{"formula": "monoclinic VNi2S3", "sg": "No. 11", "xc": "r2SCAN+rVV10", "total magnetic moment per atom [μ_B/atom]": 0.03}
{"formula": "hexagonal MnMg4B10", "sg": "No. 191", "xc": "r²SCAN", "total magnetic moment per atom [μ_B/atom]": 0.00}
{"formula": "tetragonal Ir2GdLaP2O2", "sg": "No. 99", "xc": "r²SCAN", "total magnetic moment per atom [μ_B/atom]": 0.00}
{"formula": "rhombohedral CrMn3Na3Se8", "sg": "No. 166", "xc": "r²SCAN", "total magnetic moment per atom [μ_B/atom]": 0.93}
{"formula": "tetragonal Ag2Sc3", "sg": "No. 139", "xc": "r²SCAN", "total magnetic moment per atom [μ_B/atom]": 0.00}
{"formula": "triclinic PdAgBaF6", "sg": "No. 1", "xc": "r²SCAN", "total magnetic moment per atom [μ_B/atom]": 0.00}
{"formula": "Zr5Fe3", "sg": "P4/mmm", "xc": "r²SCAN", "total magnetic moment per atom [μ_B/atom]": 0.50}
{"formula": "monoclinic RhCo3As4", "sg": "No. 6", "xc": "r²SCAN", "total magnetic moment per atom [μ_B/atom]": 0.17}
{"formula": "cubic PdV6Si", "sg": "No. 200", "xc": "r²SCAN", "total magnetic moment per atom [μ_B/atom]": 0.30}
{"formula": "monoclinic Np2RhRb2S6", "sg": "No. 12", "xc": "r2SCAN+rVV10", "total magnetic moment per atom [μ_B/atom]": 0.64}
{"formula": "monoclinic Pu3AcK2O12", "sg": "No. 12", "xc": "r2SCAN+U", "total magnetic moment per atom [μ_B/atom]": 0.17}
{"formula": "tetragonal FeAg2F6", "sg": "No. 136", "xc": "r2SCAN+U", "total magnetic moment per atom [μ_B/atom]": 0.44}
{"formula": "tetragonal ZnMn3La2Ge4", "sg": "No. 115", "xc": "r²SCAN", "total magnetic moment per atom [μ_B/atom]": 0.00}
{"formula": "tetragonal Ir3Rh12Fe", "sg": "No. 123", "xc": "r²SCAN", "total magnetic moment per atom [μ_B/atom]": 0.00}
{"formula": "trigonal Ir2Ni", "sg": "No. 164", "xc": "r²SCAN", "total magnetic moment per atom [μ_B/atom]": 0.00}
{"formula": "tetragonal Co2MgY3", "sg": "No. 123", "xc": "r²SCAN", "total magnetic moment per atom [μ_B/atom]": 0.22}
{"formula": "CdNpMoO6", "sg": "P42nm", "xc": "r²SCAN", "total magnetic moment per atom [μ_B/atom]": 0.00}
{"formula": "orthorhombic NiCa2P", "sg": "No. 38", "xc": "r²SCAN", "total magnetic moment per atom [μ_B/atom]": 0.07}
{"formula": "monoclinic V3Hg2Br8", "sg": "No. 12", "xc": "r2SCAN+U+rVV10", "total magnetic moment per atom [μ_B/atom]": 0.54}
{"formula": "Na6NiCl8", "sg": "Fm-3m", "xc": "r2SCAN+U", "total magnetic moment per atom [μ_B/atom]": 0.00}
{"formula": "orthorhombic TiNpLiS4", "sg": "No. 74", "xc": "r²SCAN", "total magnetic moment per atom [μ_B/atom]": 0.57}
{"formula": "MoFe3Ni12", "sg": "P4/mmm", "xc": "r²SCAN", "total magnetic moment per atom [μ_B/atom]": 1.03}
{"formula": "tetragonal PtPd6Mg2", "sg": "No. 136", "xc": "r²SCAN", "total magnetic moment per atom [μ_B/atom]": 0.06}
{"formula": "monoclinic V2LiRb3F9", "sg": "No. 12", "xc": "r2SCAN+U", "total magnetic moment per atom [μ_B/atom]": 0.00}
{"formula": "monoclinic NpSc2Cs3S6", "sg": "No. 12", "xc": "r2SCAN+rVV10", "total magnetic moment per atom [μ_B/atom]": 0.00}
{"formula": "SrSnVO5", "sg": "C2/c", "xc": "r2SCAN+U", "total magnetic moment per atom [μ_B/atom]": 0.00}
{"formula": "tetragonal Pt6NiV", "sg": "No. 123", "xc": "r²SCAN", "total magnetic moment per atom [μ_B/atom]": 0.00}
{"formula": "EuIrGeH", "sg": "P4/nmm", "xc": "r²SCAN", "total magnetic moment per atom [μ_B/atom]": 1.70}
{"formula": "cubic HfCoSr2O6", "sg": "No. 225", "xc": "r2SCAN+U", "total magnetic moment per atom [μ_B/atom]": 0.00}
{"formula": "monoclinic MoPaCr2O8", "sg": "No. 5", "xc": "r2SCAN+U", "total magnetic moment per atom [μ_B/atom]": 0.58}
{"formula": "orthorhombic Al2Pt6Ni", "sg": "No. 69", "xc": "r²SCAN", "total magnetic moment per atom [μ_B/atom]": 0.00}
{"formula": "trigonal Mn2LiRb3Cl9", "sg": "No. 164", "xc": "r2SCAN+U+rVV10", "total magnetic moment per atom [μ_B/atom]": 0.60}